Calculated properties

## SeSrTeZn (R3m)
DFT-PBE results
volume per atom: 28 Å^3/atom